First-principles data

rev-vdW-DF2 predicts that Ru_Ir in IrSiTa (space group No. 216) (1 in 16) has a calculated width of the largest electronic gap close to EF of 0.681 eV and a calculated E_LUMO − E_HOMO of 0.000 eV.
When undoped O2Zr (monoclinic, P21/c) is measured, the band gap is 5.83 eV (direct). RS-DDH predicts that Ni_Zr in baddeleyite (O2Zr) (1 in 8) (remark: doubtful) has a calculated width of the largest electronic gap close to EF of 2.741 eV.
r2SCAN predicts that Bi_Sn in Si4Sn (space group No. 12) (1 in 6) has a calculated width of the largest electronic gap close to EF of 0.410 eV and a calculated E_LUMO − E_HOMO of 0.000 eV.
MACE-MPA-0 (machine-learned potential) predicts that C_i^{0} in B4FeHf (space group No. 65) (24-atom cell, from the pure elements) has a formation energy E_f of 4.5 eV.
r2SCAN predicts that Bi5InMg6(010) surface (space group No. 2) (19.6 Å film) has an electron work function of 4.1 eV.
HSE06 gives CGe3Si3Sn(010) surface (space group No. 38) (8.2 Å film) an electron work function of 4.8 eV.
AM05 gives V_Cu^{0} (next to 8 Al and 3 Ru) in Al6CoCu2Ru (space group No. 156) (40-atom cell, from the pure elements) (remark: doubtful: it includes the strain energy of another functional's geometry) a formation energy E_f of 1.6 eV.
LDA gives BaLi2Sb2Sr (space group No. 164) (remark: doubtful: it includes the strain energy of another functional's geometry) an enthalpy of formation of -1.0 eV atom⁻¹.
HSE06 gives Ag2AlY3(10-10) surface (space group No. 164) (4.4 Å film) a density of states within about 0.2 eV of the Fermi energy of 0.805 states/eV per atom.
r2SCAN gives Zn substituting for In in Sc4InSe6 (space group P21/m) (1 in 4) (remark: doubtful: a label or description may not fit the structure that was computed) an average nearest-neighbor distance at the 6-coordinate dopant site of 2.681 Å.
r2SCAN gives a two-dimensional crystal of ScSe2 (space group No. 2) (2 layers) a calculated band gap of 1.7 eV.
EAM (force field) predicts that AgCu4Pt2(11-20) surface (space group No. 160) (5.4 Å film) has a surface energy γ of 2.0 J m-2.
r2SCAN gives a neutral Pd-on-Te antisite in Pd3Te2 (space group R32) (35-atom cell) an average outward displacement of the defect's nearest neighbors of -0.018 Å and a maximum change in position of a host atom of 0.100 Å.
PBEsol gives AlC2Cr4Ge (space group No. 187) a density of states within about 0.2 eV of the Fermi energy of 0.903 states/eV per atom, a G_Hill of 114.3 GPa, a Young's modulus (Voigt–Reuss–Hill average) of 290.0 GPa, an elastic stiffness coefficient c11 of 359.2 GPa, an elastic stiffness coefficient c12 of 118.4 GPa and an elastic stiffness coefficient c13 of 135.3 GPa.
HSE06 predicts that Sc10Sb3As5Se2 (space group Pm) has an enthalpy of formation of -1.5 eV atom⁻¹.
PBEsol predicts that CoNiCu2 (space group R-3m) has a lattice parameter along the a axis of 2.467 Å, a lattice parameter c of 24.62 Å, a ρ of 9.394 g/cm³, a ⟨dNN⟩ of 2.467 Å and a closest atom–atom distance of 2.467 Å.
TM predicts that Hf_Ca (6-fold site) in Ca4IrO6 (space group No. 167) (1 in 16) has a total magnetization of the cell of 2 Bohr magnetons and a max. atomic spin moment ms of 0.509 Bohr magnetons.
rev-vdW-DF2 predicts that Ba4Bi7Sb (space group No. 10) (remark: doubtful: it includes the strain energy of another functional's geometry) has a mixing enthalpy with respect to Fd-3m BaBi2 and Fd-3m BaSb2 of 1.265 meV/atom.
r2SCAN+SOC predicts that Ag2Cu3(101) surface (space group No. 139) (8.2 Å film) (remark: doubtful: it includes the strain energy of another functional's geometry) has a surface energy γ of 1.4 J m-2.
r2SCAN gives Mo_W in FePt2W (space group No. 123) (1 in 8) a density of states within about 0.4 eV of the Fermi energy of 0.531 states/eV per atom, a DOS spin polarization near EF of -26.02 %, a total magnetization of the cell of 28.07 Bohr magnetons and a max. atomic spin moment ms of 3.210 Bohr magnetons.
PET-MAD-S 1.6 (machine-learned potential) predicts that CHf2Se (space group No. 194) has a G_Hill of 120.6 GPa, a Young's modulus (Voigt–Reuss–Hill average) of 287.0 GPa, an elastic stiffness coefficient c11 of 294.1 GPa, an elastic stiffness coefficient c12 of 69.44 GPa, an elastic stiffness coefficient c13 of 84.69 GPa and an elastic stiffness coefficient c33 of 324.0 GPa.
PBEsol gives Cl4IRb5 (space group No. 139) a lowest zone-centre optic mode frequency (negative when imaginary) of 19.46 1/cm, a mean high-frequency relative permittivity of 2.486, a directionally averaged long-wavelength refractive index of 1.577 and an optical anisotropy Δn (ne − no) of -0.007.
AM05 gives AlC3Ti2W2 (space group No. 186) (remark: doubtful: it includes the strain energy of another functional's geometry) an enthalpy of formation of -0.5 eV atom⁻¹.
rMS-RPBEl gives a film, in (001) orientation, of CoGa2Ti (about 9 Å thick (on the ordered crystal's own axes)) an electron work function of 4.2 eV.